Simulation summary

zinc-blende SiGe (F-43m) was studied in rSCAN, where its Debye characteristic temperature from elastic data equals 477.7 K.